monoclinic iron arsenide Fe5As [C2/m, monoclinic]
functional: r2SCAN
shortest Fe–Fe distance: 2.48 Å
nearest-neighbour Fe–As distance: 2.54 Å

CrZrS2Br2 [Pmm2]
functional: r2SCAN+rVV10
nearest-neighbour Cr–S distance: 2.46 Å
nearest-neighbour Zr–S distance: 2.51 Å
nearest-neighbour Cr–Br distance: 2.53 Å
nearest-neighbour Zr–Br distance: 2.71 Å

Na3Dy3SnSe8 [R-3m]
functional: r2SCAN+rVV10
nearest-neighbour Sn–Se distance: 2.74 Å
nearest-neighbour Dy–Se distance: 2.84 Å
nearest-neighbour Na–Se distance: 2.97 Å

triclinic C16H14Cl2N4OZn [P-1, triclinic]
functional: r2SCAN+rVV10
nearest-neighbour C–H distance: 1.07 Å
shortest C–C distance: 1.20 Å
nearest-neighbour C–N distance: 1.34 Å
nearest-neighbour C–O distance: 1.36 Å
nearest-neighbour Zn–N distance: 2.04 Å
nearest-neighbour Zn–Cl distance: 2.21 Å

orthorhombic intermetallic Y3Pt2Al3 [Pnma, orthorhombic]
functional: r2SCAN
nearest-neighbour Pt–Al distance: 2.52 Å
nearest-neighbour Y–Pt distance: 3.01 Å
nearest-neighbour Y–Al distance: 3.02 Å

triclinic Cs1 F6 H1 Rh1 [P-1, triclinic]
functional: r2SCAN
nearest-neighbour H–F distance: 1.14 Å
nearest-neighbour Rh–F distance: 1.89 Å
nearest-neighbour Cs–F distance: 2.98 Å

orthorhombic Au1 Ba1 S1 Te2 Y1 [Cmcm, orthorhombic]
functional: r2SCAN+rVV10
nearest-neighbour Au–S distance: 2.56 Å
nearest-neighbour Au–Te distance: 2.75 Å
nearest-neighbour Y–S distance: 2.86 Å
nearest-neighbour Ba–S distance: 3.20 Å

KAgScTe3 [P21/m]
functional: r2SCAN+rVV10
nearest-neighbour Ag–Te distance: 2.76 Å
nearest-neighbour Sc–Te distance: 2.90 Å
nearest-neighbour K–Te distance: 3.48 Å

triclinic C16H13N3O2 [P-1, triclinic]
functional: r2SCAN+rVV10
nearest-neighbour C–H distance: 1.08 Å
nearest-neighbour O–N distance: 1.23 Å
nearest-neighbour C–N distance: 1.28 Å
shortest C–C distance: 1.39 Å

triclinic C13H18N2O6 [P-1, triclinic]
functional: r2SCAN+rVV10
nearest-neighbour H–O distance: 0.98 Å
nearest-neighbour H–N distance: 1.02 Å
nearest-neighbour C–H distance: 1.08 Å
nearest-neighbour C–O distance: 1.24 Å
nearest-neighbour C–N distance: 1.33 Å
shortest C–C distance: 1.38 Å

monoclinic calcium chromium oxide CaCrO3 [C2/c, monoclinic]
functional: r2SCAN+U
nearest-neighbour Cr–O distance: 1.88 Å
nearest-neighbour Ca–O distance: 2.34 Å

triclinic sodium nickel oxide Na2Ni3O7 [P-1, triclinic]
functional: r2SCAN+U
nearest-neighbour Ni–O distance: 1.81 Å
nearest-neighbour Na–O distance: 2.24 Å